DFT results

## SrScO3 in Pm-3m
DFT (PBEsol) results
electronic DOS in a window of about ±0.2 eV centered on the Fermi energy: 0.956 states/eV per atom